Q: What does r2SCAN give for V10Ge3Si3 [Fmm2]?
A: The V/N is 13.4 A^3/atom.